DFT results

NaCl-type lithium iodide
functional: PBEsol
bulk modulus B: 23 GPa
observed: bulk modulus 16.8 GPa (isothermal, static compression)